r2SCAN-D4//PBE0-D3(BJ) gives the gas-phase reaction AlBr3(py) → AlBr3 + pyridine (py: pyridine) (remark: this method missed its lab check) a bond dissociation enthalpy at 298 K of 164.7 kJ/mol.
DFT-r2SCAN predicts that a Zn atom (bonded to 5 O at 1.90 to 2.36 Å) in reduced-density amorphous InGaZnO4 (ρ = 5.53 g cm⁻³) (defect-free, quenched sample 5) (remark: such values missed their lab check; a learned potential made the glass) has a quadrupole coupling C_Q of ⁶⁷Zn of 19.3 MHz and a field-gradient asymmetry η of 0.83.
DD-r2SCAN gives a native O interstitial in HZO (#7) (an ordered alloy, in its lowest form at each charge) (remark: not checked against measurements) a relaxation volume (charge 0) of 6.1 Å³, a slope of the formation energy with tensile biaxial strain in the (001) plane (charge 0) of -31 meV/% and a slope of the formation energy with tensile strain under uniaxial stress along [100] (charge 0) of -16 meV/%.
DFT-r2SCAN gives Be:ZrO2 in the antipolar Pbca phase, 3.12 cation% Be, with compensating V_O on 1.56% of O sites (stress-free, one quasi-random Zr31BeO63 cell) (remark: not checked against measurements) an energy relative to the polar Pca21 phase of -6.9 meV per formula unit.
HSE06 on r2SCAN geometries predicts that a Zn atom (bonded to 4 O; 3.69 Å from the defect) at an O vacancy holding one H (charge -1; as H on metal; the missing O was bonded to 1 In, 1 Ga and 2 Zn; nearest metals In at 1.8 Å, Zn at 2.0 Å, Zn at 2.3 Å, Ga at 2.7 Å and Ga at 3.5 Å) in amorphous indium gallium zinc oxide with an atomic ratio of In:Ga:Zn = 2:1:1 (remark: such values missed their lab check; a learned potential made the glass; it may ionize in a larger cell; metals trap two of the electrons, and in HSE06 such forms are almost never as stable as charge +1) has a quadrupole coupling C_Q of ⁶⁷Zn of 17.9 MHz.
r2SCAN+rVV10 predicts that one Ne atom in borophosphosilicate glass (Si28B6P4O75, B:P:Si = 3:2:14) (at one cell's bottleneck, in a ring of 5 Si, 1 B, 1 P and 7 O atoms, centred 2.25 Å from the nearest atom of the undisturbed glass, closest contact Ne to B 2.47 Å, at the transition state) (remark: the glass is a bond-switching model) has a Bader charge of Ne of -0.02 e, a largest displacement of an atom of the glass of 0.31 Å and a strain energy of the glass of 0.11 eV.
one-shot HSE06 on r2SCAN+rVV10 orbitals and geometries gives a slab model of the antipolar orthorhombic Pbca HfO2 (010) surface (free-standing, 2 cation layers) (indexed on a 10.0 × 5.2 × 5.0 Å cell, bare) (remark: not checked against measurements; the film left that phase as it relaxed, and what it became depends on the search) an excess energy per surface area (mean of both faces, relative to the crystal) of 1.290 J/m² and an energy relative to the bulk monoclinic (P21/c) phase of 1069.5 meV per cation.
scalar-relativistic r2SCAN gives a neutral Mn atom interacting with a neutral Sn atom in vacuum (lowest electronic state found, positive if the Sn end is positive) a dipole moment (0.3 Å apart) of 1.93 D, a dipole moment (0.35 Å apart) of 2.12 D, a dipole moment (0.4 Å apart) of 1.35 D, a dipole moment (0.45 Å apart) of 0.15 D, a dipole moment (0.5 Å apart) of -0.19 D and a dipole moment (0.6 Å apart) of 0.75 D.